Calculated properties

* diamond cubic Si [Fd-3m], C on Si's site next to S on Si's site, charge +1, spin 1/2, about C3v symmetry: HSE (remark: sensitive to the k-mesh) total spin population on the C atoms 0.60 electrons, total spin population on the S atoms 0.02 electrons, total spin population on the Si atoms 0.38 electrons
* Cl(ads) on CoSi2(111) (Si termination, SiCl precoverage 5.4 nm⁻²), 1.12 nm² cell: rev-vdW-DF2 smallest bond length between Cl of the adsorbate and Si of the surface 2.19 Å, smallest bond length between Cl of the adsorbate and Co of the surface 2.44 Å
* EtI adsorbed on W(110), with half a layer of O in threefold hollows (2×1), coverage 0.88 per nm², intact: rev-vdW-DF2 shortest I_ads–W_surf bond distance 2.92 Å
* MoSi2 [I4/mmm], Ti migration by the vacancy mechanism, on Mo's site, paired with a vacancy of Mo: r²SCAN (remark: not checked against measurements; a structure wasn't relaxed in its final electronic state; an upper bound; activation energies built on it missed their lab check) migration barrier within the (001) plane 6.20 eV, upper limit on the migration energy for diffusion in all three dimensions 8.80 eV, energy of the highest solute–vacancy exchange transition state above the lowest-energy solute–vacancy pair 4.54 eV
* cubic diamond (carbon), substitutional vanadium atom: DD-RSH-CAM closest vanadium–carbon distance, charge state +1 1.74 Å, V dopant offset from the lattice site at q = +1 0.54 Å, closest vanadium–carbon distance, charge state 0 1.78 Å, V dopant offset from the lattice site at q = 0 0.06 Å, closest vanadium–carbon distance, charge state -1 1.80 Å, V dopant offset from the lattice site at q = -1 0.03 Å
* am-InGaZnO4, O atom (bonded to 3 In and 1 Zn; 2.80 Å from the defect) at an O vacancy holding two H (charge 0; as two H on metals; the missing O was bonded to 2 Ga and 1 Zn; nearest metals Ga at 1.7 Å, Ga at 1.9 Å, Zn at 2.0 Å, Zn at 3.8 Å and In at 3.9 Å): r²SCAN (remark: not checked against measurements; a learned potential made the glass; with the core hole its sign may differ) initial-state O 1s binding energy relative to the average for oxygen in the defect-free film 0.20 eV, ΔE_B(O 1s, initial state) with respect to the same site in the defect-free cell -0.09 eV
* [Ti(H3SiO4)(OH)(H2O)4]²⁺(aq) ⇌ [Ti(H3SiO4)(OH)2(H2O)3]⁺(aq) + H⁺(aq), ligand, in any protonation state: silicate: PBE0-D3(BJ)/SMD//B3LYP-D4 with no outer waters and a literature proton hydration energy (remark: the same calculation in ωB97M-V/SMD missed its lab check; the method's mean absolute error on like measurements is 4.1 log units) negative base-10 logarithm of the acid dissociation constant at 25 °C -5.2
* La2Si2O7 in non-crystalline form, reaction Si-O + H2O → Si-OH + H-O of one molecule with one Si-O bond, at one 1.62 Å bond picked for a low product, with the attacked Si bonded to 4 O, and the leaving O to 1 Si and 2 La at angles of 100° and 145° to the bond, with the molecule beside it, before it reacts: r2SCAN+rVV10 (remark: a learned potential made the glass; other bonds change too) d(Si–O) between the attacked and leaving atoms 1.64 Å, Si–O_mol distance at the attacked Si 3.05 Å, separation between the incoming molecule's O and the transferred H 1.00 Å, distance d(O–H) between the leaving and transferred atoms 2.46 Å